r2SCAN predicts that an O atom (bonded to 2 In and 2 Zn at 1.97 to 2.22 Å) in amorphous phase of InGaZnO4 (3 K/ps quench) (defect-free quenched configuration #1) (remark: such values missed their lab check; a learned potential made the glass) has a quadrupole coupling C_Q of ¹⁷O of 3.90 MHz and a field-gradient asymmetry η of 0.40.